First-principles data

LiTlO₂ in #166 by r2SCAN => density 8.49 g/cm³, cohesive energy 3.57 eV/atom
Cs₄PtAu₃ in #164 by r2SCAN+rVV10 => density 7.29 g/cm³, energy above competing phases 16 meV/atom, cohesive energy 2.86 eV/atom, states at Fermi level 0.40 per eV per atom
LiCuCO₃ in #63 by r2SCAN+rVV10 => density 3.36 g/cm³, energy above competing phases 32 meV/atom, cohesive energy 5.16 eV/atom
BaAuBr in #164 by r2SCAN+rVV10 => density 6.63 g/cm³, energy above competing phases 129 meV/atom, cohesive energy 4.04 eV/atom
ZrBr2 in P63/mmc by r2SCAN+rVV10 => density 5.59 g/cm³, energy above competing phases -64 meV/atom, cohesive energy 4.50 eV/atom; vs experiment: ZrBr2 (phase not stated): density 5 g/cm³
BaMg₂S₃ in #9 by r2SCAN => density 3.05 g/cm³, energy above competing phases 98 meV/atom, cohesive energy 4.22 eV/atom
NbIn in #129 by r2SCAN => density 8.53 g/cm³, energy above competing phases 109 meV/atom, states at Fermi level 0.48 per eV per atom
TaZnAl in #74 by PBE => density 9.92 g/cm³, energy above competing phases -52 meV/atom, cohesive energy 4.47 eV/atom, states at Fermi level 0.11 per eV per atom
BiTeBr in #156 by r2SCAN+rVV10 => density 6.57 g/cm³, cohesive energy 2.73 eV/atom; vs experiment: density 6.65 g/cm³ (experimental density)
rutile-type ZrO₂ by r2SCAN+rVV10 => density 5.33 g/cm³, energy above competing phases 74 meV/atom, cohesive energy 7.62 eV/atom; vs experiment: ZrO2 (monoclinic, P21/c): cohesive energy 7.63 eV per atom (atomization enthalpy at 298 K, thermochemical cycle); ZrO2 (phase not stated): density 5.68 g/cm³ (powder, 298 K)
KNa(NO2)2 in P-1 by PBEsol => density 2.05 g/cm³
BaAuInBi in Cmcm by r2SCAN+rVV10 => density 8.98 g/cm³, energy above competing phases 41 meV/atom, cohesive energy 3.51 eV/atom, states at Fermi level 0.41 per eV per atom
Sc₂ZrN₃ in #129 by r2SCAN => density 5.32 g/cm³, energy above competing phases 18 meV/atom, cohesive energy 6.81 eV/atom, states at Fermi level 0.16 per eV per atom
Li₃SrGeN₂ in #11 by r2SCAN+rVV10 => density 3.83 g/cm³, cohesive energy 3.54 eV/atom, states at Fermi level 0.07 per eV per atom
Rb₂NaZn₃P₃ in #189 by rev-vdW-DF2 => density 3.63 g/cm³, energy above competing phases 34 meV/atom
Si₃H in #164 by r2SCAN+D3 => density 1.98 g/cm³, energy above competing phases 38 meV/atom
SrTiN2 in P4/nmm by r2SCAN => density 4.68 g/cm³, energy above competing phases -137 meV/atom, cohesive energy 5.62 eV/atom
ZrReSi in #189 by r2SCAN => density 10.56 g/cm³, cohesive energy 6.80 eV/atom, states at Fermi level 0.24 per eV per atom
NaLiZnSe₂ in #38 by r2SCAN => density 3.86 g/cm³, energy above competing phases 24 meV/atom, cohesive energy 2.98 eV/atom
CsCu₃Te₂ in #164 by r2SCAN+rVV10 => density 4.85 g/cm³, energy above competing phases 161 meV/atom, cohesive energy 3.31 eV/atom
CsPt₆P₂ in #139 by r2SCAN => density 12.96 g/cm³, energy above competing phases 7 meV/atom, cohesive energy 5.07 eV/atom, states at Fermi level 0.24 per eV per atom
chalcopyrite ZnSnAs₂ by r2SCAN+rVV10 => density 5.55 g/cm³, energy above competing phases -98 meV/atom, cohesive energy 3.07 eV/atom; vs experiment: density 5.53 g/cm³ (298 K, pycnometry)
LiCu3Sn3O8 in R-3m by r2SCAN => density 5.71 g/cm³, energy above competing phases 80 meV/atom, cohesive energy 4.44 eV/atom
CaMgC in #129 by r2SCAN+rVV10 => density 2.73 g/cm³, cohesive energy 3.74 eV/atom
ScPt in #198 by r2SCAN => density 10.85 g/cm³, energy above competing phases 109 meV/atom, cohesive energy 6.06 eV/atom, states at Fermi level 0.33 per eV per atom
BaP₃ in #12 by r2SCAN+rVV10 => density 3.95 g/cm³, energy above competing phases 31 meV/atom, cohesive energy 4.03 eV/atom
SmPdSn in Pnma by r2SCAN => density 9.09 g/cm³, energy above competing phases -89 meV/atom, states at Fermi level 0.54 per eV per atom
KIrPbH₆ in #216 by r2SCAN => density 6.48 g/cm³, energy above competing phases -4 meV/atom, cohesive energy 2.97 eV/atom
RaGa2S4 in Cccm by r2SCAN => density 4.28 g/cm³, energy above competing phases -20 meV/atom, cohesive energy 4.08 eV/atom
YIrAl in #62 by PBE => density 8.82 g/cm³, energy above competing phases -103 meV/atom, cohesive energy 5.93 eV/atom, states at Fermi level 0.61 per eV per atom
Li₂TbTl in #225 by PBEsol => density 8.09 g/cm³, states at Fermi level 0.22 per eV per atom
LiCuCdS₂ in #156 by r2SCAN => density 4.50 g/cm³